Computed values

With r²SCAN, we obtain for the metal with the most spin at an O vacancy (charge +1) in amorphous In-Ga oxide (In:Ga = 1:5) (remark: not checked against measurements; a learned potential made the glass; this method's Ga and In couplings were 30 to 70% too small in two measured radicals; the isotropic part lacks core polarization; such forms are almost never the stable ones; some sites may ionize in a larger cell; some sites aren't minima in HSE06) a mean isotropic ⁶⁹Ga hyperfine coupling constant over 22 sites where that is Ga of 2049 MHz, a lowest isotropic ⁶⁹Ga hyperfine coupling constant among 22 sites where that is Ga of 1089 MHz, a highest isotropic hyperfine constant a_iso for ⁶⁹Ga of 22 sites where that is Ga of 3987 MHz, a scatter (1σ) of the isotropic ⁶⁹Ga hyperfine coupling over 22 sites where that is Ga of 803 MHz and an isotropic ⁶⁹Ga hyperfine coupling (mean over the 19 sites where it's bonded to 3 O) of 2113 MHz.
With r2SCAN+rVV10, we obtain for the band of the C-C stretch of CH3 bonded to C (mixed with the N-C stretch of CH2 bonded to C and N; the lower in wavenumber of 2 such; 3 modes per cell) at the reacting site after the step Si-H* + Hf(NEtMe)4 → Si-Hf(NEtMe)3* + HNEtMe on H-terminated Si(111) (one H per surface Si atom) (1.2 nm² cell) (remark: the product may have lower forms) a harmonic wavenumber of the lowest mode in the band of 893 cm^-1 and a position of the band's highest-lying mode in the harmonic approximation of 904 cm^-1.
With binary-encounter-Bethe (BEB) theory on G0W0 levels//ωB97X-D3(BJ), we obtain for gaseous CH2NH2 (name: aminomethyl radical) (remark: not checked against measurements) a total electron-impact ionization cross section at 8 eV of 0.118 Å², a total electron-impact ionization cross section at 10 eV of 0.377 Å², a total electron-impact ionization cross section at 12 eV of 0.632 Å², a total electron-impact ionization cross section at 15 eV of 1.16 Å², a total electron-impact ionization cross section at 20 eV of 2.30 Å² and a total electron-impact ionization cross section at 30 eV of 4.09 Å².
With PBEsol, we obtain for a Janus monolayer of SnS-type Sn2STe with the SnS half above and the SnTe half below (uniform polarization reversal at fixed lattice) (remark: not checked against measurements) an energy barrier ΔE for ferroelectric switching of 59.74 meV per 4-atom cell.
With ωB97X-D3(BJ), we obtain for the gas-phase protolysis TiI4 + CH3C(O)OH → Ti(CH3C(O)O)I3 + HI an internuclear separation of the reacting Ti–I bond in the first reactant of 2.49 Å, a Mayer bond order of the reacting Ti-I bond in the first reactant of 1.33, a net charge on the Ti atom in reactant 1 by Hirshfeld partitioning of 0.17 e, a H–O bond length (reacting bond, second reactant) of 0.97 Å and a MBO(H–O) for the reacting bond in the second reactant of 0.95.
Calculations on an O atom (bonded to 3 In; 3.72 Å from the defect) at interstitial H (charge +1; as a hydroxyl; nearest metals In at 2.4 Å, In at 2.6 Å, Zn at 2.8 Å, In at 2.8 Å and In at 2.8 Å) in amorphous In-Zn oxide (In:Zn = 5:1) with r²SCAN (remark: such values missed their lab check; a learned potential made the glass) yield a ¹⁷O C_Q of 4.95 MHz and a quadrupolar asymmetry parameter ηQ of 0.78.
With PBEsol, we obtain for lateral Ru diffusion within the coincidence-lattice interface of Rh(111) on Ti-terminated TiN(111) (matched at 16:13 surface cells, rotated by 13.9°, TiN strained by -0.4% and -0.4%) (remark: the same calculation in r2SCAN missed its lab check; an idealized interface) a ΔE_sub of Ru relative to the most stable Ru state there of 0.00 eV.
Calculations on the reaction Ti(CH2)(CH3)Cp2* → Ti(CH3)Cp2* + CH2* on N/Ti-terminated TiN(100) with rev-vdW-DF2 (remark: this method puts whole depositions too far uphill) yield a ΔrE for separately adsorbed species of 0.12 eV.